Simulation summary

* monoclinic HfO2 (space group P2_1/c), substitutional Lu impurity at the Hf site paired with a substitutional W impurity at the Hf site, charge 0, spin 1/2, about C1 symmetry, nucleus: W with 7 O at 1.92 to 2.22 Å, part of the defect and with the most spin: HSE06 (remark: transition-metal guests' couplings missed their lab check; much of the isotropic part may be the PAW potential's error; the PAW potential made test molecules' isotropic parts too large; the orbital term is left out, and may be large; the isotropic part lacks core polarization; in a test radical the isotropic part was over 25% off the all-electron value) tungsten-183 isotropic HFCC -175 MHz
* zinc-blende GaAs (space group F-43m), W on Ga's site, charge +1, spin 1, about Td symmetry, nucleus: W with 4 As at 2.46 Å, part of the defect and with the most spin: PBEsol on HSE06 geometries (remark: transition-metal guests' couplings missed their lab check; much of the isotropic part may be the PAW potential's error; the PAW potential made test molecules' isotropic parts too large; the orbital term is left out, and may be large; the isotropic part lacks core polarization) tungsten-183 isotropic HFCC -24.7 MHz
* HfZrO4 (space group Pc), Ga on Hf's site next to W on Hf's site, polar orthorhombic phase, Hf and Zr in alternate (001) planes, charge -1, spin 1, about C1 symmetry, nucleus: W with 7 O at 1.99 to 2.30 Å, part of the defect and with the most spin: HSE06 (remark: transition-metal guests' couplings missed their lab check; much of the isotropic part may be the PAW potential's error; the PAW potential made test molecules' isotropic parts too large; the orbital term is left out, and may be large; the isotropic part lacks core polarization; in a test radical the isotropic part was over 25% off the all-electron value) tungsten-183 isotropic HFCC -183 MHz